{"compound": "O vacancy decorated with 2 F atoms in the interfacial region of SiO2 on the polar faces of GaN", "system": "1.4 Å into the amorphous SiO2 from interface 2, the N face, (000-1), of GaN against SiO2", "method": "HSE", "remark": "one site in one model; shallow levels aren't counted", "stable charge across the gap of GaN [e]": 0.00}